DFT results

## B2Al2NP3 (P3m1), [11-20] axis strained uniaxially by -0.5%
r2SCAN-L results
electronic DOS in a window of about ±0.2 eV centered on the Fermi energy: 0.044 states/eV per atom

## TaAlF5 (Immm)
LAK results
remark: doubtful: a missing or small moment may come from starting with too little spin, or none
electronic DOS in a window of about ±0.2 eV centered on the Fermi energy: 0.995 states/eV per atom

## Ni2CuSn (Fm-3m), +3% uniaxial strain along [110]
r2SCAN meta-GGA results
electronic DOS in a window of about ±0.2 eV centered on the Fermi energy: 0.545 states/eV per atom
average Fermi velocity: 6.033 10⁵ m/s
E_strain: 1.346 meV atom⁻¹
applied uniaxial stress (σ > 0 for tension): 1.207 GPa

## NiCo2Ge2 (P4/mbm), under 20 GPa
DFT-LDA results
electronic DOS in a window of about ±0.2 eV centered on the Fermi energy: 0.623 states/eV per atom

## V6PdPt (Pm-3)
HSE03 results
electronic DOS in a window of about ±0.2 eV centered on the Fermi energy: 1.055 states/eV per atom

## Ge4SSeTe2 (Fmm2)
revTPSS results
electronic DOS in a window of about ±0.2 eV centered on the Fermi energy: 0.015 states/eV per atom

## AlNi2Cu5 (C2/m), under 5 GPa
r2SCAN meta-GGA results
electronic DOS in a window of about ±0.2 eV centered on the Fermi energy: 0.371 states/eV per atom

## SnPt2SSe5 (P3m1), +3% biaxial strain in the (0001) plane, other dimensions held
r2SCAN+D3(BJ) results
electronic DOS in a window of about ±0.2 eV centered on the Fermi energy: 0.104 states/eV per atom
E_strain: 23.59 meV atom⁻¹
average in-plane stress (σxx + σyy)/2 (tensile > 0): 5.350 GPa

## Ta2Co3Cu (R-3m)
AM05 results
electronic DOS in a window of about ±0.2 eV centered on the Fermi energy: 1.082 states/eV per atom

## ZrFe2Sn (Fm-3m), in the ZrRu2Sn lattice
r2SCAN meta-GGA results
electronic DOS in a window of about ±0.2 eV centered on the Fermi energy: 1.260 states/eV per atom
average Fermi velocity: 1.712 10⁵ m/s
spin polarization P close to the Fermi level: -81.16 %
highest spin magnetic moment among all atomic sites: 2.662 μ_B

## TaCo3B2 (P6/mmm)
r2SCAN meta-GGA results
electronic DOS in a window of about ±0.2 eV centered on the Fermi energy: 0.452 states/eV per atom

## CdLaPd2 (R-3m)
r2SCAN meta-GGA results
electronic DOS in a window of about ±0.2 eV centered on the Fermi energy: 0.484 states/eV per atom
average Fermi velocity: 5.405 10⁵ m/s

## TiMoReS6 (P3m1), in the TiMoReSe6 lattice
r2SCAN+rVV10 results
remark: doubtful
electronic DOS in a window of about ±0.2 eV centered on the Fermi energy: 0.384 states/eV per atom
spin polarization P close to the Fermi level: 23.34 %
highest spin magnetic moment among all atomic sites: 0.318 μ_B

## NbMoF6 (P4/mmm)
DFT (PBEsol) results
remark: doubtful: the cell isn't fully relaxed
electronic DOS in a window of about ±0.2 eV centered on the Fermi energy: 0.861 states/eV per atom
spin polarization P close to the Fermi level: 22.30 %
highest spin magnetic moment among all atomic sites: 0.565 μ_B

## GeSi2C2Sn (I-4m2)
OFR2 results
electronic DOS in a window of about ±0.2 eV centered on the Fermi energy: 0.151 states/eV per atom

## Ba2Au2HfS5 (C2/m)
r2SCAN+rVV10 results
remark: doubtful: this method may have relaxed the cell to another structure than the given one
electronic DOS in a window of about ±0.2 eV centered on the Fermi energy: 0.030 states/eV per atom